DFT results

compound & case & theory & remark & result \\
\hline
the gas-phase silylation AlH(CH3)2 + SiHCl3 → Al(SiCl3)(CH3)2 + H2 & - & transition-state theory with Eckart tunneling on PW6B95-D3(BJ)//ωB97X-D3(BJ) & not checked against measurements & log₁₀ of the rate coefficient in cm³ molecule⁻¹ s⁻¹ at 100 °C in the high-pressure limit -26.3; log₁₀ of the rate coefficient in cm³ molecule⁻¹ s⁻¹ at 200 °C in the high-pressure limit -23.9; log₁₀ of the rate coefficient in cm³ molecule⁻¹ s⁻¹ at 300 °C in the high-pressure limit -22.3; log₁₀ of the rate coefficient in cm³ molecule⁻¹ s⁻¹ at 400 °C in the high-pressure limit -21.2 \\
the gas-phase protolysis Si(CH3)3(N(CH3)2) + HCOOH → Si(CH3)3(OCHO) + HN(CH3)2 & - & transition-state theory with Eckart tunneling on PW6B95-D3(BJ)//ωB97X-D3(BJ) & the same calculation in ωB97M-V missed its lab check on rates; overstated, as the saddle lies below the reactants & log₁₀ of the rate coefficient in cm³ molecule⁻¹ s⁻¹ at 100 °C in the high-pressure limit -17.7; log₁₀ of the rate coefficient in cm³ molecule⁻¹ s⁻¹ at 200 °C in the high-pressure limit -17.3; log₁₀ of the rate coefficient in cm³ molecule⁻¹ s⁻¹ at 300 °C in the high-pressure limit -17.0; log₁₀ of the rate coefficient in cm³ molecule⁻¹ s⁻¹ at 400 °C in the high-pressure limit -16.8 \\
the gas-phase reaction CoCp(CO)2 + Si(NH2)4 → Co(NH2)(CO)2 + Si(NH2)3(cyclo[CHCHCHCHCH]) & second reactant: a molecular model of an amino group; surface modeled: silicon nitride & transition-state theory with Eckart tunneling on r2SCAN-D4//ωB97X-D3(BJ) & not checked against measurements; another of the model's groups binds in the highest saddle, which may lie too low; needs a change of spin, so may be far slower & log10 of the high-pressure rate constant k$_{∞}$ (cm³ molecule⁻¹ s⁻¹) on the triplet potential energy surface at T = 100 °C -42.9; log10 of the high-pressure rate constant k$_{∞}$ (cm³ molecule⁻¹ s⁻¹) on the triplet potential energy surface at T = 200 °C -37.0; log10 of the high-pressure rate constant k$_{∞}$ (cm³ molecule⁻¹ s⁻¹) on the triplet potential energy surface at T = 300 °C -33.2; log10 of the high-pressure rate constant k$_{∞}$ (cm³ molecule⁻¹ s⁻¹) on the triplet potential energy surface at T = 400 °C -30.5 \\
the gas-phase abstraction CuCl + SiCl3 → Cu + SiCl4 & - & transition-state theory with Eckart tunneling on r2SCAN-D4//ωB97X-D3(BJ) & not checked against measurements; in ωB97M-V at 300 °C it's limited by collisions, so only an upper bound; overstated, as the saddle lies below the reactants & log₁₀ of the rate coefficient in cm³ molecule⁻¹ s⁻¹ at 100 °C in the high-pressure limit -9.5; log₁₀ of the rate coefficient in cm³ molecule⁻¹ s⁻¹ at 200 °C in the high-pressure limit -9.5; log₁₀ of the rate coefficient in cm³ molecule⁻¹ s⁻¹ at 300 °C in the high-pressure limit -9.4; log₁₀ of the rate coefficient in cm³ molecule⁻¹ s⁻¹ at 400 °C in the high-pressure limit -9.4 \\
gas-phase reaction Hf(N(CH3)2)3Cp + SiH3NHSiH3 → Hf(N(SiH3)2)(N(CH3)2)3 + CpH & second reactant: a molecular model of an imide bridge; surface modeled: silicon nitride & transition-state theory with Eckart tunneling on PBE0-D3(BJ)//ωB97X-D3(BJ) & not checked against measurements & log₁₀ of the rate coefficient in cm³ molecule⁻¹ s⁻¹ at 100 °C in the high-pressure limit -29.1; log₁₀ of the rate coefficient in cm³ molecule⁻¹ s⁻¹ at 200 °C in the high-pressure limit -26.5; log₁₀ of the rate coefficient in cm³ molecule⁻¹ s⁻¹ at 300 °C in the high-pressure limit -24.8; log₁₀ of the rate coefficient in cm³ molecule⁻¹ s⁻¹ at 400 °C in the high-pressure limit -23.5 \\
the gas-phase protolysis Pt(MeCp)(CH3)3 + HCOOH → Pt(HCOO)(MeCp)(CH3)2 + CH4 & - & transition-state theory with Eckart tunneling on PBE0-D3(BJ)//ωB97X-D3(BJ) & the same calculation in ωB97M-V missed its lab check on rates & log₁₀ of the rate coefficient in cm³ molecule⁻¹ s⁻¹ at 100 °C in the high-pressure limit -35.3; log₁₀ of the rate coefficient in cm³ molecule⁻¹ s⁻¹ at 200 °C in the high-pressure limit -31.1; log₁₀ of the rate coefficient in cm³ molecule⁻¹ s⁻¹ at 300 °C in the high-pressure limit -28.3; log₁₀ of the rate coefficient in cm³ molecule⁻¹ s⁻¹ at 400 °C in the high-pressure limit -26.3 \\
gas-phase formation of BCl$_{2}$SiH$_{3}$ and HCl from BCl$_{3}$ and SiH$_{4}$ by silylation & - & transition-state theory with Eckart tunneling on PW6B95-D3(BJ)//ωB97X-D3(BJ) & not checked against measurements & log₁₀ of the rate coefficient in cm³ molecule⁻¹ s⁻¹ at 100 °C in the high-pressure limit -37.7; log₁₀ of the rate coefficient in cm³ molecule⁻¹ s⁻¹ at 200 °C in the high-pressure limit -32.3; log₁₀ of the rate coefficient in cm³ molecule⁻¹ s⁻¹ at 300 °C in the high-pressure limit -28.7; log₁₀ of the rate coefficient in cm³ molecule⁻¹ s⁻¹ at 400 °C in the high-pressure limit -26.2 \\
the gas-phase abstraction Ni(tmeda)Cl2 + CH3 → Ni(CH3N(CH3)CH2CHN(CH3)CH3)Cl2 + CH4 & tmeda: tetramethylethylenediamine & transition-state theory with Eckart tunneling on ωB97M-V//ωB97X-D3(BJ) & not checked against measurements; spin-contaminated & log₁₀ of the rate coefficient in cm³ molecule⁻¹ s⁻¹ at 100 °C in the high-pressure limit -18.7; log₁₀ of the rate coefficient in cm³ molecule⁻¹ s⁻¹ at 200 °C in the high-pressure limit -17.8; log₁₀ of the rate coefficient in cm³ molecule⁻¹ s⁻¹ at 300 °C in the high-pressure limit -17.1; log₁₀ of the rate coefficient in cm³ molecule⁻¹ s⁻¹ at 400 °C in the high-pressure limit -16.5 \\
gas-phase abstraction reaction of MoOCl$_{3}$ with CH$_{3}$ to give MoOCl$_{2}$ and CH$_{3}$Cl & - & transition-state theory with Eckart tunneling on r2SCAN-D4//ωB97X-D3(BJ) & not checked against measurements & log₁₀ of the rate coefficient in cm³ molecule⁻¹ s⁻¹ at 100 °C in the high-pressure limit -15.4; log₁₀ of the rate coefficient in cm³ molecule⁻¹ s⁻¹ at 200 °C in the high-pressure limit -14.9; log₁₀ of the rate coefficient in cm³ molecule⁻¹ s⁻¹ at 300 °C in the high-pressure limit -14.6; log₁₀ of the rate coefficient in cm³ molecule⁻¹ s⁻¹ at 400 °C in the high-pressure limit -14.3 \\
ligand-exchange pathway from NbCl$_{5}$ + AlH$_{3}$ to NbHCl$_{4}$ + AlH$_{2}$Cl in the gas phase & - & transition-state theory with Eckart tunneling on PBE0-D3(BJ)//ωB97X-D3(BJ) & not checked against measurements; in ωB97M-V at 300 °C it's limited by collisions, so only an upper bound; overstated, as the saddle lies below the reactants & log₁₀ of the rate coefficient in cm³ molecule⁻¹ s⁻¹ at 100 °C in the high-pressure limit -9.4; log₁₀ of the rate coefficient in cm³ molecule⁻¹ s⁻¹ at 200 °C in the high-pressure limit -9.3; log₁₀ of the rate coefficient in cm³ molecule⁻¹ s⁻¹ at 300 °C in the high-pressure limit -9.3; log₁₀ of the rate coefficient in cm³ molecule⁻¹ s⁻¹ at 400 °C in the high-pressure limit -9.2 \\
ligand-exchange pathway from MoI$_{4}$ + Si$_{2}$H$_{6}$ to MoHI$_{3}$ + SiH$_{3}$SiH$_{2}$I in the gas phase & - & transition-state theory with Eckart tunneling on ωB97M-V//ωB97X-D3(BJ) (ωB97X-V for some structures) & not checked against measurements & log₁₀ of the rate coefficient in cm³ molecule⁻¹ s⁻¹ at 100 °C in the high-pressure limit -24.7; log₁₀ of the rate coefficient in cm³ molecule⁻¹ s⁻¹ at 200 °C in the high-pressure limit -22.4; log₁₀ of the rate coefficient in cm³ molecule⁻¹ s⁻¹ at 300 °C in the high-pressure limit -21.0; log₁₀ of the rate coefficient in cm³ molecule⁻¹ s⁻¹ at 400 °C in the high-pressure limit -19.9 \\
the gas-phase protolysis TiBr4 + (CH3)2NNH2 → Ti(CH3N(CH3)NH)Br3 + HBr & - & transition-state theory with Eckart tunneling on PW6B95-D3(BJ)//ωB97X-D3(BJ) & the same calculation in ωB97M-V missed its lab check on rates & log₁₀ of the rate coefficient in cm³ molecule⁻¹ s⁻¹ at 100 °C in the high-pressure limit -16.6; log₁₀ of the rate coefficient in cm³ molecule⁻¹ s⁻¹ at 200 °C in the high-pressure limit -16.3; log₁₀ of the rate coefficient in cm³ molecule⁻¹ s⁻¹ at 300 °C in the high-pressure limit -16.1; log₁₀ of the rate coefficient in cm³ molecule⁻¹ s⁻¹ at 400 °C in the high-pressure limit -15.9 \\